{"formula": "UK4O5", "sg": "P-1", "xc": "DFT-r2SCAN", "single-crystal elastic constant C24 [GPa]": -2.2, "single-crystal elastic constant C25 [GPa]": -1.0, "single-crystal elastic constant C26 [GPa]": -11.1, "single-crystal elastic constant C34 [GPa]": 4.3, "single-crystal elastic constant C35 [GPa]": -1.6, "single-crystal elastic constant C36 [GPa]": 1.6}
{"formula": "CeNa2Cs2S4", "sg": "C2/m", "xc": "r2SCAN+rVV10", "average Bader volume of Cs [Å^3]": 38.6, "average Bader volume of Na [Å^3]": 9.1, "average Bader volume of Ce [Å^3]": 19.4, "average Bader volume of S [Å^3]": 36.0}
{"formula": "Y7Ta3O18", "sg": "P-1", "xc": "DFT-r2SCAN", "cohesive energy per atom with spin-orbit coupling (SOC) [eV atom⁻¹]": 7.30}
{"formula": "Cs3Ge2S4", "sg": "C2/c", "xc": "r2SCAN+rVV10", "Cs 5p electron count per atom (filled states)": 6.0, "occupied Cs 5p band centre relative to EF [eV]": -8.95, "Ge 4s electron count per atom (filled states)": 1.6, "occupied Ge 4s band centre relative to EF [eV]": -7.91, "Ge 4p electron count per atom (filled states)": 2.2, "S 3p electron count per atom (filled states)": 4.8}